Simulation summary

Crystal & Space group & Theory & Result \\
\hline
Y$_2$SnSi$_2$ & P4/mbm & DFT-r2SCAN & interband part of Im ε(ω) at a photon energy of 3 eV 19; interband part of Im ε(ω) at a photon energy of 5 eV 9.7 \\
TlLaHgTe3 & Cmcm & r²SCAN+rVV10 & mean Tl Bader volume 31.6 Å³; mean La Bader volume 23.2 Å³; mean Hg Bader volume 26.4 Å³; mean Te Bader volume 41.6 Å³ \\
Cu$_2$NiAsO$_6$ & C2/c & r²SCAN+U & As–O nearest-neighbor distance 1.72 Å; Ni–O nearest-neighbor distance 1.87 Å; Cu–O nearest-neighbor distance 1.93 Å \\
Ti$_4$VIn$_3$ & P4/mmm & DFT-r2SCAN & elastic constant C$_{11}$ 165 GPa; elastic constant C$_{12}$ 81.2 GPa; elastic constant C$_{13}$ 92.2 GPa; elastic constant C$_{33}$ 130 GPa; elastic constant C$_{44}$ 86.8 GPa; elastic constant C$_{66}$ 61.9 GPa \\
RhPtZn2 & P4/mmm & DFT-r2SCAN & mean atomic volume 13.7 A^3/atom \\
Cs$_2$Sc$_2$HfS$_6$ & C2/m & r²SCAN+rVV10 & formation energy from the elements -2.01 eV per atom \\
Ba$_2$IrGa$_7$ & P$\bar{4}$m2 & DFT-r2SCAN & N(E$_F$) including spin-orbit coupling 0.38 per eV per atom \\
SrSe$_2$O$_5$ (strontium diselenite) & P$\bar{1}$ & DFT-r2SCAN & elastic constant C$_{24}$ 2.0 GPa; elastic constant C$_{25}$ -1.0 GPa; elastic constant C$_{26}$ 2.1 GPa; elastic constant C$_{34}$ -2.6 GPa; elastic constant C$_{35}$ -5.1 GPa; elastic constant C$_{36}$ -1.5 GPa \\